{"formula": "Pd3AsS5 (001)", "sg": "P21/c", "xc": "DFT (r2SCAN)", "adsorption energy of whole H2S in r2SCAN [eV]": -0.17}
{"formula": "NiPtSi3 (0001)", "sg": "P-3m1", "xc": "DFT (r2SCAN)", "adsorption energy of whole H2S in r2SCAN [eV]": -0.28}
{"formula": "Pd6PbTe (111)", "sg": "Fm-3m", "xc": "DFT (r2SCAN)", "adsorption energy of whole H2S in r2SCAN [eV]": -0.52}
{"formula": "Mg5Pd6Si (010)", "sg": "Cmmm", "xc": "DFT (r2SCAN)", "adsorption energy of whole H2S in r2SCAN [eV]": -0.35}
{"formula": "NiSn (100)", "sg": "C2/m", "xc": "DFT (r2SCAN)", "adsorption energy of whole H2S in r2SCAN [eV]": -0.47}
{"formula": "Ni5As4S2", "sg": "P-3m1", "case": "(0001) surface", "xc": "DFT (r2SCAN)", "adsorption energy of whole H2S in r2SCAN [eV]": -0.09}
{"formula": "Cu3Au-type Pt3Sn (111)", "xc": "DFT (r2SCAN)", "adsorption energy of whole H2S in r2SCAN [eV]": -0.64}
{"formula": "Mn3Pd6Sn (001)", "sg": "C2/m", "xc": "DFT (r2SCAN)", "adsorption energy of whole H2S in r2SCAN [eV]": -0.35}
{"formula": "L12 TiPt3 (111)", "xc": "DFT (r2SCAN)", "adsorption energy of whole H2S in r2SCAN [eV]": -0.63}
{"formula": "Mg5RhPd5Pb", "sg": "I-4m2", "case": "(116) surface", "xc": "DFT (r2SCAN)", "adsorption energy of whole H2S in r2SCAN [eV]": -0.88}
{"formula": "Pd2PTe3 (0001)", "sg": "P-3m1", "xc": "DFT (r2SCAN)", "adsorption energy of whole H2S in r2SCAN [eV]": -0.13}
{"formula": "Mg2Rh2PtBi", "sg": "P4/nmm", "case": "(001) surface", "xc": "DFT (r2SCAN)", "adsorption energy of whole H2S in r2SCAN [eV]": -0.13}
{"formula": "Ru4Pt3 (001)", "sg": "I4/mmm", "xc": "DFT (r2SCAN)", "adsorption energy of whole H2S in r2SCAN [eV]": -0.61}
{"formula": "Mg3Pd4P (001)", "sg": "P4/nmm", "xc": "DFT (r2SCAN)", "adsorption energy of whole H2S in r2SCAN [eV]": -0.13}
{"formula": "NbPd3Te", "sg": "Amm2", "case": "(001) surface", "xc": "DFT (r2SCAN)", "adsorption energy of whole H2S in r2SCAN [eV]": -0.11}
{"formula": "keithconnite (Pd20Te7)", "case": "(01-12) face", "xc": "DFT (r2SCAN)", "adsorption energy of whole H2S in r2SCAN [eV]": -0.87}